Calculated properties

diamond cubic Si, divacancy (V2) (v_Si–v_Si), charge +1, spin 1/2, about C2h symmetry, nucleus: Si with 4 Si at 2.35 to 2.38 Å, 3.81 Å from the atom with the most spin, mean of 4 alike by r2SCAN on HSE06 geometries (remark: the ground state is unsure; not the lowest state that a search found) => spin-up minus spin-down electron count in the atom's Voronoi cell 0.016 electrons
monoclinic HfZrO₄ (Pc), substitutional Ga on the Hf site (Ga_Hf), polar orthorhombic phase, Hf and Zr in alternate (001) planes, charge -2, spin 1/2, about C1 symmetry, nucleus: Hf with 7 O at 2.01 to 2.28 Å, 3.57 Å from the atom with the most spin by PBEsol on HSE06 geometries (remark: this charge is never the stable one) => spin-up minus spin-down electron count in the atom's Voronoi cell 0.013 electrons
monoclinic HfO₂, C-Si pair (C_O–Si_Hf), charge +1, spin 1/2, on the O site with 4 Hf at a mean 2.20 Å, about C1 symmetry, nucleus: Hf with 7 O at 2.02 to 2.30 Å, 3.19 Å from the atom with the most spin by r2SCAN on HSE06 geometries (remark: this charge is never the stable one) => spin-up minus spin-down electron count in the atom's Voronoi cell 0.007 electrons
β-Si₃N₄, substitutional P on the N site (P_N), charge +1, spin 1/2, on the N site with 3 Si at a mean 1.73 Å, about C3h symmetry, nucleus: Si with 3 N at 1.70 to 1.71 Å and 1 P at 2.12 Å, 2.12 Å from the atom with the most spin, mean of 3 alike by PBEsol on HSE06 geometries (remark: this charge is never the stable one) => spin-up minus spin-down electron count in the atom's Voronoi cell 0.013 electrons
cubic Y₂O₃, missing Y atom (v_Y), charge +2, spin 3/2, on the Y site with 6 O at a mean 2.28 Å, about C2 symmetry, nucleus: Y with 6 O at 2.18 to 2.62 Å, 4.75 Å from the atom with the most spin, mean of 2 alike by hybrid DFT (HSE06) (remark: the state is in doubt; the ground state is unsure) => spin-up minus spin-down electron count in the atom's Voronoi cell -0.001 electrons, integrated d spin density inside the atomic PAW sphere -0.001 electrons
α-quartz SiO₂ (P3₂21), Al-F pair (Al_Si–F_O), charge -1, spin 1/2, about C1 symmetry, nucleus: Si with 3 O at 1.63 to 1.65 Å, with the most spin by PBEsol on HSE06 geometries (remark: this charge is never the stable one) => spin-up minus spin-down electron count in the atom's Voronoi cell 0.513 electrons
cubic C (Fd3̄m), B-vacancy complex (B_C–v_C), charge -1, spin 1, about C3v symmetry, nucleus: C with 4 C at 1.50 to 1.55 Å, 1.5 Å from the atom with the most spin, mean of 6 alike by r2SCAN on HSE06 geometries => spin-up minus spin-down electron count in the atom's Voronoi cell 0.000 electrons
cassiterite (SnO₂), substitutional Si on the Sn site (Si_Sn), charge +1, spin 1/2, about C2v symmetry, nucleus: Sn with 6 O at 2.06 to 2.11 Å, 4.85 Å from the atom with the most spin by r2SCAN on HSE06 geometries => spin-up minus spin-down electron count in the atom's Voronoi cell -0.001 electrons